Compound  System  Functional  Remark  Surface stress f along the 5.04 Å cell axis (f > 0 for tension) [N/m]  Surface stress in the in-plane direction orthogonal to the 5.04 Å edge of the surface cell (positive values tensile) [N/m]  Magnitude of the shear component of the surface stress along the 5.04 Å axis [N/m]
slab model of the orthorhombic Pca21 Hf₀.₅Zr₀.₅O₂ (101) surface (free-standing, 8 cation layers)  polar axis c, Hf and Zr in alternate planes, with 1 × (F⁻ added on the positive face and H⁺ added on the negative face) per 37 Å² cell  r²SCAN+rVV10  not checked against measurements  0.88  5.50  1.40
a free-standing (010) film of 6 cation layers cut from polar orthorhombic (Pca21) HfO2  polar axis c, with 2 HCl taken up on each face per 26 Å² cell  r²SCAN+rVV10  not checked against measurements  -2.09  -2.37  0.01